Computed values

r2SCAN+rVV10 with HSE06 band edges run on CdZnSe2 (I-42d, tetragonal), Cd vacancy (V_Cd), in the growth that favours it most (remark: further charges may be stable) finished: energy of defect formation with the Fermi level at the gap centre = 1.50 eV